According to r2SCAN+D3(BJ), C5H6IN3O2 (P212121) (pressurized to 1 GPa) has a maximum first-shell O–neighbour separation r_max of 1.230 Å and a relative change in volume ΔV/V_0 of -6.396 %. At the r2SCAN+rVV10 level, C12H4I4O2S4 (P-1) (-1% biaxial strain in the (100) plane) shows a maximum first-shell O–neighbour separation r_max of 1.239 Å and an ε_⊥ (normal to the (100) plane) of 0.791 %.